| formula | symmetry | system | functional | remark | surface energy [J/m2] | observed |
|---|---|---|---|---|---|---|
| BiVN2F2 | Cmmm | (010) surface, 7.5 Å film | DFT-LDA | doubtful: it includes the strain energy of another functional's geometry | 0.27 | - |
| Zr2CN | R-3m | (10-10) surface, 5.6 Å film | SevenNet-0 (machine-learned potential) | - | 2.77 | - |
| L10 GaMn (110) surface | - | slab thickness = 11.3 Å | DFT (PBE) | doubtful: it includes the strain energy of another functional's geometry | 1.29 | - |
| Ni3Si | Pm-3m | (111) surface, 8.0 Å film | DFT (PBEsol) | - | 2.24 | - |
| PbBa (100) surface | Cmcm | slab thickness = 10.6 Å | PET-OMat-S (machine-learned potential) | - | 0.46 | - |
| SiGeO4 (100) surface | P-42_1m | slab thickness = 4.4 Å | PBE+D3(BJ) | doubtful: it includes the strain energy of another functional's geometry | 0.56 | - |
| wurtzite gallium antimonide (10-10) surface | P6_3mc | slab thickness = 3.7 Å | DFT-LDA | doubtful: it includes the strain energy of another functional's geometry | 0.52 | - |
| CdMgCs2Br6 (10-10) surface | P-3m1 | slab thickness = 13.1 Å | DFT (PBEsol) | - | 0.09 | - |
| Si2CGe (11-20) surface | R3m | slab thickness = 7.1 Å | PET-OMat-S (machine-learned potential) | - | 1.09 | - |
| ruthenium (11-20) surface | - | slab thickness = 8.2 Å | EAM (force field) | - | 3.16 | - |
| AlIn4P2As3 (100) surface | C2 | slab thickness = 14.0 Å | SCAN | doubtful: it includes the strain energy of another functional's geometry | 0.93 | - |
| monoclinic ZrO2 | P21/c | (010) surface, 13.1 Å film | rigid-ion Morse (force field) | - | 3.88 | ZrO2 (monoclinic, P21/c): mean surface energy 1.9 J/m² (surface enthalpy, derived from calorimetric data) |